DFT results

| Formula | System | Method | Remark | Total energy of the capacitor minus that of its polar-film counterpart [meV per formula unit] | Interface and electrostatic-field part of the energy difference from the polar capacitor [J/m²] |
|---|---|---|---|---|---|
| shorted capacitor of monoclinic (P21/c) Hf<sub>0.5</sub>Zr<sub>0.5</sub>O<sub>2</sub> (001) between N-ended TiN(111) electrodes | 8 cation planes thick, ordered alloy, clamped to the polar phase's lattice, twofold axis a along the polar phase's long axis, rock-salt TiN strained to fit the film, abrupt single-domain model | RPBE on r2SCAN+rVV10 geometries | not checked against measurements; an electrode reconstructed; an electrode reconstructed in the reference capacitor | -158 | -0.82 |